With r2SCAN+rVV10, we obtain for a (010) slab of ZnGa2GeN4 (Pmn21, orthorhombic) a γ_surf of 2.0 J/m^2.
With r²SCAN, we obtain for a (011) slab of Li2Ni5O9 (P1, triclinic) (remark: may be polar) a γ_surf of 0.9 J/m^2.
Calculations on the (110) surface of YMoB4 (Pbam) with r²SCAN yield a γ_surf of 2.7 J/m^2.
Calculations on the (11-1) surface of InGeO3 (C2/m) with r²SCAN yield a γ_surf of 1.2 J/m^2.